Relaxed structures from a DFT study of Ca on Ga's site at the threading mixed (a+c) dislocation in GaN (P63mc)

They can include metastable forms and reference structures, such as a clean host or a free molecule. Learned potentials proposed many of the starting structures, and made any amorphous part.

The defect in the dipole's cell (CaGa335N336, net moment 1 μB), relaxed in r2SCAN:
672
Lattice="19.2073 -19.3712 2.4399 18.9034 19.3712 -3.2153 0 0 10.3674" pbc="T T T"
N 21.722 9.213 -1.767
N 16.989 11.985 -1.824
N 23.355 11.992 -1.78
N 20.195 11.979 -1.73
N 15.566 14.835 -1.687
N 18.784 14.762 -1.602
N 21.957 14.759 -1.608
Ga 28.043 7.449 -1.513
Ga 13.696 10.152 -1.536
Ga 15.303 7.285 -1.37
Ga 26.457 10.162 -1.37
N 20.658 17.537 -1.394
N 17.486 17.572 -1.381
Ga 15.383 12.936 -1.255
Ga 24.915 7.425 -1.204
Ga 16.911 10.109 -1.249
Ga 23.31 10.156 -1.171
Ga 24.953 12.914 -1.174
Ga 26.616 4.721 -1.139
Ga 18.553 7.346 -1.133
Ga 21.76 7.387 -1.083
Ga 20.129 10.128 -1.13
Ga 18.605 12.892 -1.086
Ga 21.797 12.904 -1.066
Ga 20.329 4.613 -0.92
Ga 23.502 4.653 -0.95
Ga 17.217 15.696 -0.933
Ga 20.404 15.673 -0.898
Ga 28.589 2.097 -0.812
Ga 22.281 1.872 -0.655
Ga 25.431 1.934 -0.721
Ga 19.113 18.454 -0.67
Ga 35.368 0.994 -0.586
Ga 32.216 1.255 -0.596
Ga 19.126 1.826 -0.638
Ga 30.31 -0.496 -0.503
Ga 27.277 -0.745 -0.395
N 32.569 4.779 -0.375
N 7.086 4.643 -0.275
Ga 12.848 0.54 -0.129
Ga 34.172 3.784 -0.105
N 10.36 4.577 -0.106
N 8.863 7.395 -0.063
Ga 9.888 0.844 0.036
Ga 29.059 -3.313 0.09
Ga 3.587 0.923 0.072
Ga 6.745 0.915 0.051
N 10.529 10.202 0.097
N 12.124 7.32 0.229
Ga 16.775 -3.799 0.303
Ga 5.452 3.699 0.272
Ga 8.661 3.667 0.338
N 29.552 4.801 0.257
N 31.553 -4.344 0.415
N 13.73 4.403 0.415
N 27.981 7.471 0.427
N 13.747 10.144 0.44
Ga 7.211 6.471 0.454
Ga 11.932 3.576 0.564
Ga 10.43 6.415 0.646
N 15.338 7.271 0.603
N 26.411 10.184 0.574
N 12.201 -4.774 0.722
Ga 31.186 4.084 0.709
N 24.893 7.419 0.741
N 16.934 10.114 0.718
N 15.417 12.957 0.719
Ga 15.392 -6.59 0.825
Ga 31.354 -6.282 0.788
N 26.59 4.694 0.803
N 18.571 7.327 0.83
N 20.128 10.132 0.827
N 23.287 10.166 0.779
N 24.907 12.947 0.774
N 10.645 -7.44 0.882
N 17.124 4.501 0.924
Ga 29.607 6.607 0.878
N 21.762 7.375 0.87
Ga 12.087 9.199 0.88
N 18.602 12.914 0.874
N 21.77 12.928 0.888
N 20.355 4.581 1.04
N 23.513 4.627 1.001
Ga 13.678 6.286 1.029
N 17.209 15.731 1.028
N 33.515 -1.665 1.094
N 28.642 2.015 1.137
Ga 28.022 9.274 1.059
Ga 13.758 11.985 1.121
N 20.37 15.709 1.056
N 7.56 -7.389 1.24
Ga 13.841 -4.061 1.18
N 25.47 1.89 1.235
Ga 15.297 9.153 1.212
Ga 12.277 -6.585 1.331
N 9.233 -4.668 1.27
N 32.249 1.327 1.342
N 15.999 1.641 1.342
N 19.153 1.782 1.32
N 22.312 1.838 1.301
Ga 26.503 6.535 1.307
Ga 24.886 9.249 1.343
N 19.072 18.496 1.284
Ga 33.172 -3.558 1.358
N 30.294 -0.513 1.417
N 35.376 1.028 1.371
Ga 28.191 3.842 1.394
Ga 16.959 6.392 1.41
Ga 18.525 9.191 1.422
Ga 16.971 11.966 1.398
Ga 10.695 -9.242 1.497
N 6.179 -4.609 1.508
N 27.318 -0.81 1.548
Ga 20.193 6.448 1.549
Ga 23.372 6.482 1.515
Ga 21.728 9.222 1.464
Ga 20.184 11.97 1.497
Ga 23.358 11.989 1.455
Ga 15.569 14.787 1.488
N 11.204 -1.986 1.562
N 21.051 -0.961 1.632
N 24.202 -0.915 1.583
Ga 15.588 3.515 1.575
Ga 18.768 14.739 1.611
Ga 21.94 14.744 1.621
N 8.069 -1.849 1.691
N 14.754 -1.365 1.695
N 17.883 -1.055 1.706
Ga 18.801 3.652 1.735
Ga 25.126 3.745 1.665
Ga 9.171 -6.505 1.782
N 4.916 -1.831 1.779
Ga 35.169 -0.855 1.805
N 12.828 0.57 1.8
Ga 21.988 3.701 1.755
N 34.144 3.861 1.828
Ga 17.466 17.54 1.843
Ga 20.633 17.516 1.832
Ga 10.835 -3.823 1.85
N 22.98 -3.708 1.898
N 26.148 -3.665 1.893
N 29.274 -3.462 1.916
Ga 32.11 -0.596 1.91
N 19.843 -3.749 1.994
N 3.608 0.944 2.026
N 6.768 0.941 2.005
N 9.902 0.884 1.987
Ga 23.947 0.958 2.011
Ga 27.129 1.064 1.955
Ga 30.363 1.483 2.018
N 23.077 -14.723 2.131
N 24.798 -6.464 2.127
Ga 7.781 -3.708 2.143
Ga 17.655 0.833 2.09
Ga 20.787 0.913 2.055
Ga 33.858 2.007 2.147
N 19.91 -14.718 2.203
N 24.828 -11.969 2.248
N 23.262 -9.23 2.243
N 21.607 -6.491 2.161
N 16.754 -3.883 2.239
Ga 14.649 0.579 2.242
N 5.474 3.72 2.23
N 21.631 -11.982 2.268
N 20.087 -9.251 2.348
N 26.483 -9.2 2.301
N 28.051 -6.406 2.268
Ga 4.658 -3.69 2.274
Ga 22.682 -1.837 2.342
Ga 25.838 -1.781 2.308
Ga 28.999 -1.609 2.291
N 8.691 3.701 2.3
N 16.787 -14.659 2.396
N 18.474 -11.972 2.433
N 18.462 -6.542 2.356
Ga 19.53 -1.883 2.415
Ga 12.876 -1.399 2.402
Ga 9.713 -1.001 2.389
N 7.229 6.483 2.413
Ga 16.378 -2.036 2.521
Ga 3.371 -0.921 2.514
Ga 6.537 -0.928 2.464
N 11.964 3.599 2.521
N 31.062 3.754 2.522
Ga 19.632 -18.445 2.557
N 16.932 -9.261 2.612
Ga 24.607 -4.587 2.608
N 10.465 6.43 2.612
Ga 21.486 -15.68 2.738
Ga 21.455 -4.626 2.657
Ga 27.848 -4.498 2.673
Ga 11.566 1.703 2.717
Ga 8.393 1.821 2.733
Ga 5.224 1.853 2.725
N 15.334 -11.94 2.752
Ga 23.223 -7.375 2.815
N 15.334 -6.562 2.763
N 31.401 -6.354 2.772
Ga 18.368 -4.687 2.839
Ga 2.061 1.849 2.755
N 29.545 6.538 2.815
Ga 18.349 -15.668 2.856
Ga 20.065 -12.917 2.946
Ga 23.225 -12.906 2.854
Ga 21.692 -10.155 2.928
Ga 24.87 -10.124 2.898
Ga 20.077 -7.414 2.933
Ga 26.432 -7.325 2.861
Ga 7.103 4.613 2.947
Ga 32.671 4.677 2.872
N 12.122 9.194 2.853
Ga 28.082 -10.113 3.027
N 13.786 -9.242 3.007
N 13.722 -3.777 2.998
N 13.739 6.295 3.007
N 27.974 9.242 2.999
Ga 18.548 -10.166 3.113
Ga 29.681 -7.281 3.137
Ga 10.363 4.533 3.107
N 13.756 12.049 3.078
Ga 16.939 -12.887 3.182
N 12.204 -11.897 3.197
Ga 16.961 -7.444 3.225
Ga 8.844 7.372 3.154
N 15.325 9.162 3.181
N 12.214 -6.528 3.27
Ga 15.309 -4.724 3.319
N 33.224 -3.556 3.342
N 28.095 3.743 3.333
N 26.449 6.489 3.25
N 24.859 9.231 3.289
Ga 10.47 10.168 3.313
Ga 15.411 -10.147 3.444
N 10.639 -9.208 3.438
N 16.985 6.376 3.375
Ga 12.083 7.296 3.44
N 18.539 9.191 3.383
N 21.722 9.212 3.417
N 16.984 11.99 3.364
N 23.355 11.991 3.404
N 15.536 3.521 3.517
Ga 29.696 4.744 3.502
N 20.184 6.425 3.506
N 23.34 6.45 3.465
N 20.197 11.978 3.453
N 15.609 14.836 3.465
Ga 13.831 -12.804 3.595
N 25.063 3.688 3.611
Ga 13.762 4.418 3.649
N 18.807 14.758 3.572
N 21.965 14.758 3.574
Ga 13.838 -7.448 3.666
N 9.111 -6.463 3.725
Ga 31.686 -4.648 3.65
N 18.763 3.621 3.693
N 21.94 3.658 3.708
Ga 28.043 7.448 3.671
Ga 13.694 10.149 3.667
N 10.739 -3.738 3.785
N 35.133 -0.823 3.757
N 32.092 -0.601 3.85
Ga 15.304 7.283 3.816
Ga 26.457 10.161 3.814
N 20.663 17.538 3.788
N 17.494 17.579 3.806
Ga 12.267 -10.109 3.867
N 27.071 0.993 3.911
Ga 16.91 10.109 3.937
Ga 15.369 12.933 3.942
Ga 12.351 -4.729 3.969
N 17.608 0.79 4.039
N 20.735 0.863 4.008
N 23.887 0.904 3.967
N 30.294 1.343 3.957
Ga 26.617 4.717 4.045
Ga 24.916 7.424 3.98
Ga 23.311 10.155 4.013
Ga 24.954 12.914 4.01
Ga 10.713 -7.419 4.127
N 7.714 -3.657 4.088
N 33.846 2.08 4.096
Ga 17.081 4.553 4.138
Ga 18.553 7.346 4.051
Ga 21.761 7.386 4.101
Ga 20.13 10.126 4.054
Ga 18.608 12.889 4.1
Ga 21.799 12.903 4.118
N 4.605 -3.649 4.224
N 28.942 -1.743 4.235
N 14.611 0.55 4.174
Ga 23.503 4.65 4.234
N 22.63 -1.889 4.295
N 25.791 -1.84 4.262
Ga 33.488 -1.742 4.292
N 12.821 -1.324 4.337
N 9.653 -0.948 4.348
Ga 20.33 4.612 4.264
Ga 17.288 15.701 4.274
Ga 20.422 15.673 4.288
N 19.478 -1.939 4.369
N 6.478 -0.88 4.419
Ga 28.59 2.085 4.372
N 19.648 -18.42 4.512
Ga 7.586 -7.388 4.481
Ga 9.264 -4.693 4.515
N 16.375 -2.116 4.47
N 3.32 -0.878 4.468
Ga 19.127 1.825 4.545
Ga 22.283 1.869 4.528
Ga 25.439 1.922 4.46
Ga 19.127 18.461 4.517
N 21.4 -4.67 4.606
N 24.573 -4.629 4.562
N 27.812 -4.569 4.629
Ga 35.352 0.976 4.584
Ga 32.207 1.242 4.584
Ga 15.978 1.717 4.565
N 21.5 -15.66 4.691
Ga 6.174 -4.624 4.744
Ga 30.307 -0.531 4.68
N 11.502 1.788 4.674
N 2.012 1.89 4.708
N 5.18 1.893 4.679
N 8.353 1.869 4.689
N 18.349 -15.642 4.804
N 23.23 -12.893 4.808
N 23.195 -7.395 4.769
N 26.42 -7.355 4.823
N 18.288 -4.747 4.783
Ga 11.152 -2.073 4.797
Ga 24.182 -0.883 4.812
Ga 27.313 -0.795 4.776
N 32.57 4.778 4.807
N 20.054 -12.904 4.894
N 21.673 -10.156 4.878
N 24.869 -10.128 4.855
N 20.027 -7.437 4.879
Ga 8.039 -1.882 4.918
Ga 14.726 -1.283 4.933
Ga 17.864 -0.993 4.928
Ga 21.029 -0.923 4.86
N 7.083 4.638 4.909
N 28.095 -10.13 4.992
Ga 4.889 -1.852 5.007
N 16.908 -12.867 5.123
N 18.51 -10.168 5.057
N 29.682 -7.338 5.097
Ga 22.961 -3.677 5.125
Ga 26.139 -3.634 5.114
Ga 12.848 0.54 5.055
Ga 34.17 3.778 5.077
N 10.36 4.574 5.078
N 8.855 7.382 5.121
N 16.889 -7.477 5.167
Ga 19.831 -3.711 5.227
Ga 9.888 0.843 5.22
Ga 6.744 0.915 5.235
Ga 18.111 -17.504 5.272
N 15.189 -4.817 5.256
Ga 29.347 -3.55 5.278
Ga 3.584 0.922 5.255
N 10.501 10.163 5.286
Ga 19.959 -14.755 5.438
Ga 23.111 -14.751 5.361
N 15.353 -10.167 5.385
Ga 21.604 -6.465 5.394
Ga 24.776 -6.436 5.353
N 31.132 -4.491 5.408
N 29.552 4.804 5.44
N 12.124 7.313 5.413
N 13.762 -12.851 5.534
Ga 21.659 -11.993 5.501
Ga 24.836 -11.979 5.474
Ga 23.265 -9.219 5.473
Ga 26.463 -9.197 5.522
Ga 28 -6.391 5.482
Ga 16.776 -3.8 5.487
Ga 5.45 3.696 5.456
Ga 8.66 3.666 5.521
Ga 16.86 -14.711 5.636
Ga 20.111 -9.243 5.585
N 13.761 -7.485 5.605
Ga 18.483 -6.514 5.597
N 13.732 4.4 5.6
Ga 7.207 6.465 5.639
N 27.981 7.473 5.61
N 13.747 10.144 5.633
Ga 18.524 -11.99 5.672
Ga 11.932 3.575 5.747
N 12.203 -10.141 5.806
Ga 10.428 6.412 5.829
N 15.339 7.27 5.787
N 26.411 10.184 5.758
Ga 16.979 -9.272 5.854
N 12.201 -4.774 5.906
Ga 31.186 4.088 5.891
N 24.892 7.42 5.925
N 16.932 10.116 5.901
N 15.396 12.969 5.903
Ga 15.399 -11.978 5.994
Ga 15.392 -6.59 6.008
Ga 31.244 -6.399 5.967
N 26.588 4.696 5.986
N 18.57 7.328 6.014
N 20.127 10.132 6.01
N 23.287 10.167 5.963
N 24.907 12.947 5.958
N 10.646 -7.44 6.066
N 17.123 4.501 6.108
Ga 29.607 6.609 6.061
N 21.761 7.376 6.054
Ga 12.086 9.198 6.058
N 18.599 12.914 6.058
N 21.769 12.928 6.071
N 20.353 4.582 6.223
N 23.51 4.63 6.184
Ga 13.678 6.286 6.212
Ga 28.022 9.274 6.242
N 17.232 15.728 6.224
N 20.378 15.708 6.24
Ga 13.843 -9.273 6.251
N 33.542 -1.596 6.252
N 28.639 2.02 6.322
Ga 13.687 12.038 6.28
Ga 12.273 -11.936 6.44
N 7.56 -7.39 6.423
Ga 13.842 -4.061 6.364
N 25.46 1.899 6.416
Ga 15.291 9.159 6.392
Ga 12.277 -6.586 6.515
N 9.234 -4.668 6.454
N 35.385 1.057 6.543
N 32.248 1.333 6.525
N 15.998 1.642 6.526
N 19.151 1.782 6.503
N 22.308 1.84 6.484
Ga 26.503 6.537 6.491
Ga 24.886 9.249 6.527
N 19.082 18.501 6.468
N 30.289 -0.516 6.606
Ga 28.191 3.848 6.574
Ga 16.957 6.394 6.593
Ga 18.522 9.194 6.605
Ga 21.727 9.223 6.648
Ga 16.954 11.972 6.575
Ga 23.357 11.989 6.638
Ga 10.695 -9.242 6.681
N 6.182 -4.61 6.691
Ga 33.549 -3.407 6.743
N 11.204 -1.986 6.746
N 27.279 -0.783 6.719
Ga 20.191 6.449 6.733
Ga 23.37 6.484 6.699
Ga 20.181 11.969 6.68
Ga 15.56 14.791 6.724
N 21.045 -0.96 6.815
N 24.188 -0.911 6.765
Ga 15.584 3.516 6.757
Ga 25.122 3.75 6.847
Ga 18.777 14.737 6.807
Ga 21.945 14.743 6.807
N 8.07 -1.849 6.875
N 14.753 -1.365 6.878
N 17.88 -1.054 6.889
Ga 18.799 3.653 6.918
Ga 21.986 3.702 6.938
Ga 9.172 -6.506 6.966
Ga 10.836 -3.823 7.034
N 4.918 -1.831 6.962
Ga 35.208 -0.802 7
N 12.828 0.571 6.984
N 34.144 3.867 7.011
Ga 17.477 17.542 7.028
Ga 20.638 17.516 7.018
N 22.962 -3.707 7.079
N 26.099 -3.658 7.069
Ga 32.107 -0.572 7.106
Ga 27.114 1.081 7.128
N 18.061 -17.458 7.224
N 19.836 -3.748 7.177
N 29.165 -3.418 7.151
N 3.611 0.946 7.21
N 6.768 0.943 7.189
N 9.902 0.885 7.171
Ga 20.784 0.914 7.238
Ga 23.941 0.961 7.193
Ga 30.358 1.491 7.199
N 23.075 -14.725 7.315
N 21.603 -6.492 7.346
N 24.79 -6.466 7.312
Ga 7.783 -3.707 7.326
Ga 17.653 0.833 7.273
Ga 33.859 2.016 7.333
N 19.906 -14.722 7.386
N 24.826 -11.972 7.432
N 23.258 -9.232 7.427
N 28.035 -6.399 7.449
N 16.751 -3.883 7.422
Ga 28.921 -1.584 7.414
Ga 14.649 0.579 7.426
N 5.477 3.723 7.414
N 21.628 -11.984 7.452
N 20.084 -9.253 7.531
N 26.477 -9.205 7.485
N 18.46 -6.542 7.54
Ga 4.663 -3.69 7.458
Ga 22.672 -1.836 7.523
Ga 25.816 -1.776 7.484
N 8.691 3.703 7.484
N 16.785 -14.662 7.579
N 18.472 -11.974 7.616
Ga 19.526 -1.883 7.599
Ga 12.876 -1.398 7.585
Ga 9.714 -1 7.573
Ga 6.538 -0.927 7.648
N 7.234 6.491 7.599
Ga 19.627 -18.447 7.739
Ga 16.376 -2.036 7.704
Ga 3.376 -0.919 7.698
N 11.964 3.602 7.705
N 31.062 3.758 7.704
N 16.932 -9.261 7.796
Ga 21.445 -4.627 7.84
Ga 24.579 -4.59 7.783
Ga 27.759 -4.48 7.819
N 10.465 6.435 7.796
Ga 21.484 -15.682 7.922
N 15.334 -11.941 7.936
N 15.333 -6.562 7.947
N 31.342 -6.475 7.89
Ga 11.565 1.704 7.901
Ga 8.393 1.822 7.917
Ga 2.065 1.853 7.939
Ga 5.226 1.855 7.909
Ga 18.343 -15.675 8.037
Ga 23.223 -12.907 8.037
Ga 23.218 -7.378 7.998
Ga 26.429 -7.327 8.042
Ga 18.364 -4.688 8.023
N 29.546 6.541 7.999
N 12.122 9.202 8.034
Ga 20.062 -12.92 8.129
Ga 21.689 -10.157 8.112
Ga 24.866 -10.126 8.082
Ga 20.074 -7.416 8.116
Ga 7.105 4.618 8.132
Ga 32.671 4.68 8.056
Ga 28.069 -10.129 8.217
N 13.786 -9.243 8.191
N 13.721 -3.777 8.181
N 13.737 6.299 8.191
N 27.973 9.243 8.183
Ga 18.547 -10.167 8.297
Ga 29.684 -7.317 8.321
Ca 31.099 -4.208 8.3
Ga 10.363 4.537 8.29
Ga 8.852 7.386 8.339
N 13.761 12.05 8.27
Ga 16.938 -12.889 8.366
N 12.205 -11.897 8.381
Ga 16.96 -7.445 8.409
N 26.449 6.491 8.434
N 15.326 9.162 8.365
N 12.214 -6.528 8.454
Ga 15.307 -4.725 8.503
N 28.095 3.75 8.514
N 24.859 9.232 8.473
Ga 10.494 10.209 8.495
Ga 15.411 -10.148 8.628
N 10.639 -9.208 8.622
N 33.339 -3.448 8.6
N 16.984 6.376 8.558
N 23.339 6.451 8.648
Ga 12.081 7.303 8.622
N 18.54 9.19 8.566
N 15.534 3.522 8.7
Ga 29.697 4.748 8.686
N 20.184 6.426 8.689
Ga 13.831 -12.805 8.779
Ga 13.837 -7.448 8.849
N 25.061 3.694 8.793
Ga 13.759 4.42 8.831
N 9.111 -6.463 8.909
N 35.166 -0.779 8.946
N 18.762 3.621 8.877
N 21.94 3.66 8.891
N 10.739 -3.738 8.968
N 32.101 -0.592 9.04
Ga 12.267 -10.109 9.05
N 23.885 0.909 9.15
N 27.063 1.014 9.091
N 30.296 1.359 9.138
Ga 12.351 -4.729 9.152
N 17.607 0.791 9.223
N 20.734 0.864 9.192
Ga 10.712 -7.418 9.311
N 7.715 -3.657 9.271
N 33.855 2.087 9.281
Ga 17.08 4.553 9.321
N 4.608 -3.649 9.408
N 25.785 -1.828 9.445
N 28.915 -1.665 9.394
N 14.611 0.55 9.358
N 22.626 -1.888 9.478
Ga 33.534 -1.702 9.504
N 12.821 -1.324 9.52
N 9.654 -0.947 9.532
N 19.477 -1.939 9.553
N 6.48 -0.88 9.603
N 19.651 -18.414 9.695
Ga 7.586 -7.388 9.665
Ga 9.264 -4.693 9.698
N 24.558 -4.63 9.743
N 16.374 -2.116 9.654
N 3.324 -0.877 9.651
Ga 15.977 1.718 9.748
N 21.395 -4.671 9.79
N 27.781 -4.555 9.792
N 21.502 -15.657 9.875
Ga 6.175 -4.624 9.928
N 11.502 1.789 9.858
N 2.017 1.892 9.892
N 5.182 1.894 9.863
N 8.354 1.87 9.873
N 18.352 -15.634 9.986
N 23.233 -12.89 9.992
N 24.875 -10.122 10.04
N 23.198 -7.394 9.953
N 26.436 -7.34 10.009
N 18.286 -4.747 9.967
Ga 11.152 -2.073 9.98
Ga 21.026 -0.922 10.044
Ga 24.172 -0.877 9.997
N 20.056 -12.901 10.078
N 21.675 -10.154 10.062
N 20.028 -7.437 10.063
Ga 8.04 -1.882 10.102
Ga 14.726 -1.283 10.117
Ga 17.863 -0.993 10.112
N 18.51 -10.167 10.241
N 28.108 -10.106 10.184
Ga 4.891 -1.852 10.191
N 16.908 -12.864 10.307
N 29.736 -7.256 10.311
Ga 22.949 -3.675 10.313
Ga 26.089 -3.622 10.307
N 16.89 -7.477 10.351
N 15.188 -4.817 10.44
Ga 19.828 -3.71 10.412
Ga 18.12 -17.49 10.457
Ga 23.113 -14.748 10.545
Ga 24.78 -6.437 10.537
Ga 19.962 -14.751 10.622
N 15.353 -10.166 10.569
Ga 21.605 -6.465 10.577
N 13.762 -12.848 10.718
Ga 21.66 -11.991 10.685
Ga 24.838 -11.975 10.658
Ga 23.267 -9.218 10.657
Ga 26.469 -9.187 10.707
Ga 28.018 -6.372 10.672
Ga 16.86 -14.707 10.82
Ga 20.112 -9.242 10.769
N 13.761 -7.484 10.789
Ga 18.483 -6.513 10.781
Ga 18.525 -11.989 10.856
N 12.203 -10.14 10.989
Ga 16.98 -9.271 11.038
Ga 15.399 -11.977 11.178
Ga 13.843 -9.273 11.435
Ga 12.273 -11.934 11.624
N 18.073 -17.445 12.41
